Simulation summary

1. TaNi5Be2 (Cmmm): DFT (r2SCAN) net magnetic moment μ 0.00 μB per atom
2. Ba3CrNb32O56 (Pm, monoclinic): hybrid DFT (HSE06) calculated Eg 0.83 eV
3. ZnBeS2 (P4_12_12, tetragonal): r2SCAN, without spin-orbit coupling, over all directions electron band mass 0.46 m_0
4. CaUSb2 (R-3m, rhombohedral): DFT (r2SCAN) formation energy -0.93 eV/atom
5. HgZnGe2P4 (I-4, tetragonal): r2SCAN+rVV10 density ρ 5.32 g/cm³, energy relative to the most stable decomposition products 11 meV atom⁻¹, cohesive energy 3.23 eV/atom
6. Ta4Zn (P2_1/m, monoclinic): DFT (r2SCAN) net magnetic moment μ 0.00 μB per atom
7. HfZrNi6(10-10) slab (P6_3/mmc, hexagonal), NM calculation: DFT (r2SCAN) surface energy σ 2.42 J m-2
8. La2BN3 (Cmcm, orthorhombic): DFT (r2SCAN) V/N 14.3 A^3/atom